Simulation summary

At the r2SCAN meta-GGA level, tetragonal ordered Mg0.2Hg0.8S0.2Te0.8 (space group I-4m2, no. 119) (+1.5% biaxial strain in the (001) plane, other dimensions held) shows an energy relative to the unstrained cell of 4.109 meV/atom and a mean in-plane stress, positive in tension of 1.279 GPa. At the PET-OMAD-S (machine-learned potential) level, monoclinic ordered Sc3Al0.5Ga0.5Si2 (space group C2/m, no. 12) (+1.6% biaxial strain in the (001) plane) (remark: without LO-TO splitting) shows a highest zone-center phonon frequency of 376 cm-1. At the PBEsol+DMFT level, tetragonal TaHfWMo (space group P4mm, no. 99) shows a largest lasting moment of a d shell in the paramagnet of 0.166 μB, a largest instantaneous moment of a d shell of 1.756 μB and a mass enhancement of the quasiparticles of 1.053. According to MACE-MPA-0 (machine-learned potential), orthorhombic In4NAs3 (space group Amm2, no. 38) (-2.25% biaxial strain in the (001) plane, other dimensions held) (remark: without LO-TO splitting) has a highest zone-center phonon frequency of 436 cm-1. According to r²SCAN+rVV10, orthorhombic Ta4Pt (space group Fmmm, no. 69) has a density of states within about 0.2 eV of the Fermi level of 1.005 states/eV per atom. According to GGA-PBEsol, Ga3AlN2As2 (space group Cmm2) has a formation energy of -0.25 eV/atom. According to r2SCAN meta-GGA, Ca2PdAu (space group Amm2) has a density of 6.558 g/cm³, a mean distance to the nearest neighbour of 2.929 Å, a lattice constant a of 4.428 Å, a lattice constant b of 4.021 Å, a lattice constant c of 10.91 Å and a mean distance from the Pd site to its 9 nearest neighbours of 3.017 Å. According to r2SCAN meta-GGA, rhombohedral HgGa4Sb4Te (space group R3m, no. 160) (+1% uniaxial strain along [11-20]) has a volume of 30.2 Å³/atom.